Calculated properties

According to transition-state theory on rev-vdW-DF2//r2SCAN+rVV10 (no better than guessing on published processes), the initial uptake of bis(cyclopentadienyl)dihydridomolybdenum after the inhibitor acetylacetone (enol) (100 Pa; a layer with a one-molecule gap in each cell wherever it stays) on bare Mo(110) as against amorphous SiO2 with 4.1 × 10¹⁴ OH/cm² (10 Pa precursor partial pressure) (remark: this method missed its lab check on sticking probabilities; first steps on ideal surfaces, not a film's selectivity; one patch of a glass that a learned potential made; the limits are for a further step that takes 1 s or no time; the slab has a lower form; this approach missed its lab check on selectivity; uptake on Mo(110) may be too high; uptake on SiO2 may be too high) has a lower limit of log10 of the uptake rate on Mo(110) over that on SiO2 (150 °C) of -14.7, a lower limit of log10 of the uptake rate on Mo(110) over that on SiO2 (250 °C) of -12.0, a upper limit of log10 of the uptake rate on Mo(110) over that on SiO2 (150 °C) of -11.7 and a upper limit of log10 of the uptake rate on Mo(110) over that on SiO2 (250 °C) of -9.6.